First-principles data

MgPb2SnSe4 (space group P-1), neutral Se vacancy (next to 1 Mg, 3 Pb and 2 Sn), 32-atom cell, from the pure elements by r2SCAN meta-GGA => defect formation energy 2.52 eV